[ωB97X-D3(BJ)] gaseous GeCl2, name: germanium dichloride: ZPE correction = 0.061 eV
[ωB97X-D3(BJ)] gaseous CH2ClI⁻, doublet, in loosely held pieces, anion of: chloroiodomethane: ZPE correction = 0.636 eV, ω_min (harmonic) = 34 cm⁻¹, maximum harmonic vibrational wavenumber = 3320 cm⁻¹
[ωB97X-D3(BJ)] gaseous Ru(dmae), name: (2-dimethylaminoethoxo)ruthenium (remark: a ground state's spin is unsure): ZPE correction = 3.976 eV
[ωB97X-D3(BJ)] gaseous MnI3⁻, sextet, anion of: manganese triiodide: ZPE correction = 0.051 eV
[ωB97X-D3(BJ)] gaseous SiHEt3, name: triethylsilane: ZPE correction = 5.636 eV
[ωB97X-D3(BJ)] gaseous LaCl3(NCMe), name: (acetonitrile)trichlorolanthanum: ZPE correction = 1.353 eV
[ωB97X-D3(BJ)] gaseous Mn(MeCp)(CO)2⁻, doublet, anion of: dicarbonyl(methylcyclopentadienyl)manganese: ZPE correction = 3.485 eV
[ωB97X-D3(BJ)] gaseous c-C6H12⁺, doublet, cation of: cyclohexane: ZPE correction = 4.454 eV
[ωB97X-D3(BJ)] gaseous AlHEt2, name: diethylhydridoaluminium: ZPE correction = 3.704 eV
[ωB97X-D3(BJ)] gaseous PtO(OH)2, name: dihydroxooxoplatinum: ZPE correction = 0.859 eV, ω_min (harmonic) = 186 cm⁻¹, maximum harmonic vibrational wavenumber = 3797 cm⁻¹
[ωB97X-D3(BJ)] gaseous MnI(CO)5⁺, doublet, cation of: pentacarbonyliodomanganese: ZPE correction = 1.168 eV
[ωB97X-D3(BJ)] gaseous Pt(cod)⁺, doublet, cation of: (1,5-cyclooctadiene)platinum: ZPE correction = 5.013 eV